DFT results

r2SCAN gives Ti6VSn (space group Amm2) an orbital-resolved DOS at E_F for Ti 3d (eV⁻¹ per Ti atom) of 0.97, an orbital-resolved DOS at E_F for V 3d (eV⁻¹ per V atom) of 0.45, an orbital-resolved DOS at E_F for Sn 5s (eV⁻¹ per Sn atom) of 0.010 and an orbital-resolved DOS at E_F for Sn 5p (eV⁻¹ per Sn atom) of 0.13.
r2SCAN shifted to the HSE06 gap predicts that KEuW2O8 (space group C2/c) has a direct absorption edge (α = 1 μm⁻¹) of 3.51 eV, a calculated absorption onset energy minus bandgap of 0.04 eV, a direct absorption edge (α = 10 μm⁻¹) of 7.07 eV, a coefficient of direct absorption for 589 nm light of 0.00 per μm and a maximum theoretical PV efficiency for a 0.5-micrometer-thick absorber (direct absorption only) of 1.2 %.
r2SCAN predicts that Mg4GeSi (space group R-3m) has a ratio of bulk to shear moduli (K/G) of 1.13, a longitudinal sound velocity of 6.96 km s⁻¹, a transverse sound velocity of 4.43 km s⁻¹, an average acoustic velocity of 4.87 km s⁻¹, a characteristic Debye temperature Θ of 523 K and a minimal lattice thermal conductivity (k_min) of 1.1 W/(m K).
r2SCAN gives CaMgAgGa2 (space group I-4m2, no. 119) a CIELAB lightness L* of 80, a CIELAB a* of -2, a b* value of 2 and a C* of 3.
r2SCAN predicts that SrScRh6B4 (space group Pmmm, no. 47) has a formation enthalpy of -0.66 eV atom⁻¹.
r2SCAN predicts that Hf4C3N (space group Pm-3m, no. 221) (remark: metallic, and in good metals electrons carry most of the heat) has a κ_e (Wiedemann–Franz, 300 K) of 52 W/(m K), a ratio of bulk to shear moduli (K/G) of 1.24, a longitudinal sound velocity of 6.42 km s⁻¹, a transverse sound velocity of 4.00 km s⁻¹, an average acoustic velocity of 4.41 km s⁻¹, a characteristic Debye temperature Θ of 569 K and a minimal lattice thermal conductivity (k_min) of 1.5 W/(m K).
r2SCAN gives TiPd6Au2 (space group C2/m, no. 12) a mean atoms-in-molecules (AIM) basin volume for Ti of 9.6 Å³, a mean atoms-in-molecules (AIM) basin volume for Pd of 15.6 Å³ and a mean atoms-in-molecules (AIM) basin volume for Au of 17.8 Å³.
r2SCAN+rVV10 gives C14H15AlBCl4NO2 (space group P-1, no. 2) a volume of 11.4 Å^3/atom.